Simulation summary

amorphous SiO2 with 4.1×10¹⁴ OH/cm², reaction O-H* + O-GeI3* → (O)2GeI2* + HI (later ligand exchange; following O-H* + GeI4 → O-GeI3* + HI; the grafted Ge is bonded to one O of the surface), in-plane supercell area 1.45 nm² by HSE06-D3(BJ)//r²SCAN+rVV10 (remark: r2SCAN+rVV10 missed its lab check on barriers; one patch of a glass that a learned potential made) → activation energy 1.58 eV, reverse barrier height with respect to the products in their adsorbed state 0.77 eV
amorphous In-Ga-Zn oxide (In:Ga:Zn = 5:1:3), In atom (bonded to 6 O at 2.09 to 2.42 Å), defect-free, quenched sample 5 by r²SCAN with semicore states (remark: such values missed their lab check, which had only other elements; a learned potential made the glass) → ¹¹⁵In quadrupolar coupling constant C_Q -240 MHz
hydroxylated anatase TiO2(001) at a terminal OH coverage of 4.7 nm⁻², surface Ti atom (bonded to 5 O and H; 1.7 Å below the adsorbate-free surface's top heavy atom) beside intact adsorbed SiH2Cl2, adsorbed at a surface density of 0.78 × 10¹⁴ per cm² by r²SCAN on r²SCAN+rVV10 geometries (remark: the real surface's full reconstruction is left out; partly dissociated, with a bond stretched by over 18%) → ground-state QTAIM charge of Ti 2.29 e, atoms-in-molecules (AIM) charge on Ti with the core vacancy present and its charge counted 2.07 e
BP (F-43m) with Mg on 6.25% of the B sites (2.7×10²¹ cm⁻³), periodic array of neutral dopants, at the undoped r2SCAN lattice, no spin-orbit coupling by HSE06 on r²SCAN geometries (remark: not checked against measurements; its carriers are neither clearly free nor bound; the valence band edge is ill-defined) → theoretical mean energy of the in-gap impurity band above the valence band maximum 0.11 eV, theoretical offset from the valence band maximum to the bottom of the in-gap dopant band -0.34 eV, theoretical in-gap impurity band maximum above the valence band edge 0.65 eV, occupancy of the in-gap impurity band 57 %, Mg character of the in-gap impurity band 5 %, percentage of the dopant-induced band in the gap residing on the atoms next to magnesium 37 %
BN in F-43m, C on N's site next to C on N's site, charge -1, spin 1/2, about C2v symmetry, nucleus: B with 2 N at 1.55 Å and 2 C at 1.62 Å, 1.62 Å from the atom with the most spin by HSE → nuclear quadrupole coupling constant of ¹¹B -0.70 MHz, electric field gradient asymmetry parameter 0.14, site spin magnetisation (Voronoi-cell integration) 0.129 electrons, atomic s spin population ρs (PAW sphere) 0.001 electrons, l = 1 component of the spin population in the atom's PAW sphere 0.111 electrons
OH-covered a-InGaZnO4 with 6.9 OH sites per nm², reaction O-SiH(NMe2)2* + H2O → O-SiH(NMe2)(OH)* + HNMe2 (co-reactant's ligand exchange; following O-H* + SiH(NMe2)3 → O-SiH(NMe2)2* + HNMe2; the grafted Si is bonded to one O of the surface), A_cell = 1.16 nm² by RPBE//r²SCAN+rVV10 (remark: r2SCAN+rVV10 missed its lab check on barriers; a higher saddle may lie on the way; one patch of a glass that a learned potential made) → highest minimum-to-saddle barrier 0.21 eV, transition-state energy relative to the separated reactants -0.14 eV, reverse barrier, largest rise from a minimum to a saddle 1.26 eV, overall ΔE‡ including the desorption step (greatest rise from any state to any that follows it) 0.21 eV
solid B3N9Cl6 (SMILES N#[N+]N1[B-](Cl)(Cl)N([N+]#N)[B-](Cl)(Cl)N([N+]#N)[B-]1(Cl)Cl), P21/c phase, molecular solid, 4 formula units in each primitive cell by r²SCAN+rVV10//rev-vdW-DF2 (remark: the same calculation in rev-vdW-DF2 missed its lab check on differences between like compounds) → E_sub (no ZPE or thermal corrections) 107.0 kJ/mol, heat of sublimation at 298 K 102.1 kJ/mol
gas-phase abstraction Pt(acac)2 + Cl → Pt(CH3C(O)CHC(CH2)O)(acac) + HCl, acac: acetylacetonate by PW6B95-D3(BJ)//ωB97X-D3(BJ) (remark: the same calculation in ωB97M-V missed its lab check on activation energies) → ΔH‡(298 K) relative to separated reactants on the doublet surface -26.3 kJ/mol
Mo (molybdenum) in No. 229, solute element Sb at the (110)-oriented free surface, substitutional Sb on a mid-terrace top-layer Mo site of unreconstructed vicinal (5 4 -1), 11.5 Å wide terraces, one Sb every 8.1 Å along the [1-11] step direction by GGA-PBEsol → height relative to the unrelaxed terrace 0.42 Å, closest Sb-Mo contact 2.82 Å
rutile germanium dioxide, Mo(Ge), charge 0, spin 1, about D2h symmetry, nucleus: O with 3 Ge at 1.87 to 1.92 Å, 3.46 Å from the atom with the most spin, mean of 4 alike by HSE → a_iso(¹⁷O) -3.20 MHz, anisotropic part b of the ¹⁷O hyperfine interaction (A∥ = a_iso + 2b) -0.31 MHz, ¹⁷O quadrupolar coupling constant CQ 8.03 MHz, electric field gradient asymmetry parameter 0.05, site spin magnetisation (Voronoi-cell integration) 0.004 electrons, atomic s spin population ρs (PAW sphere) 0.001 electrons
P-doped silica glass (PSG, atomic P/Si = 1/8, Si32P4O74 supercell), reaction P=O + H2 → P(H)-OH of one molecule with one P=O bond, at one 1.46 Å bond chosen for a low-energy saddle point, where the P under attack has 4 O neighbours and the O of the double bond has 1 P by r²SCAN on r²SCAN+rVV10 geometries (remark: not checked against measurements; the glass is a bond-switching model) → ΔE(free molecule + empty glass → pre-reaction complex) 0.06 eV
gas-phase protolysis Mo(CH2CHCH2)Cp(CO)2 + (CH3)3CNH2 → Mo((CH3)3CNH)Cp(CO)2 + CH3CHCH2 by ωB97M-V//ωB97X-D3(BJ) → κ_Eckart (highest TS, 100 °C) 2.7, κ_Eckart (highest TS, 200 °C) 1.8, κ_Eckart (highest TS, 300 °C) 1.5, κ_Eckart (highest TS, 400 °C) 1.3